| Crystal | Symmetry | System | Method | Formation energy [eV/atom] | observed |
|---|---|---|---|---|---|
| LiMnNiSi | P4/nmm | - | DFT (r2SCAN) | -0.27 | - |
| Ba2CuTeO6 | C2/m | - | DFT (r2SCAN) | -2.00 | - |
| Lu2Rh6B | Fm-3m | - | DFT (r2SCAN) | -0.81 | - |
| LiSnF3 | R-3 | - | HSE06+D3 | -2.57 | - |
| TiFeCoAl | F-43m | - | DFT (PBEsol) | -0.60 | - |
| NbReO6 | P4mm | - | r2SCAN+rVV10 | -2.19 | - |
| AcCoO3 | C2/c | - | r2SCAN+U | -2.54 | - |
| NaCaRh4 | F-43m | - | DFT (r2SCAN) | -0.12 | - |
| Rb2FeF6 | I4/mmm | - | r2SCAN+U | -2.66 | - |
| MoO3 | R3c | - | DFT (r2SCAN) | -2.06 | MoO3 (molybdite, Pnma): formation enthalpy -745.2 kJ/mol (298 K) |
| MgMn(OH)6 | R3 | - | r2SCAN+rVV10 | -1.57 | - |
| RbMn3O6 | C2/m | - | DFT (r2SCAN) | -2.07 | - |
| Bi2OSe2 | P21/c | - | r2SCAN+rVV10 | -0.70 | - |
| Zn2Hf3Ta2O13 | P1 | spin polarisation off | hybrid DFT (HSE06) | -2.92 | - |
| PO2Cl3 | P2_1 | - | r2SCAN+D4 | -1.06 | - |
| Cd2P2O7 | C2/m | - | DFT (r2SCAN) | -2.12 | - |
| Co2TeO6 | P312 | - | r2SCAN+U | -1.12 | - |
| CsAuAs | Cmce | - | DFT (r2SCAN) | -0.53 | - |
| Pa2Au2In | P4/mbm | - | DFT (r2SCAN) | -0.34 | - |
| rock-salt barium monotelluride | Fm-3m | - | DFT (r2SCAN) | -2.12 | formation enthalpy -269.6 kJ/mol |
| Ta3C2 | P-3m1 | - | DFT (r2SCAN) | -0.69 | - |
| AlPO4 (aluminium orthophosphate) | P-3 | - | r2SCAN+rVV10 | -2.82 | AlPO4 (phase not stated): formation enthalpy -1733.8 kJ/mol (single crystal, 298 K) |
| LiTaWO6 | C2/m | - | DFT (r2SCAN) | -2.64 | - |
| BaCu2Fe2S5 | Imma | - | DFT (r2SCAN) | -0.77 | - |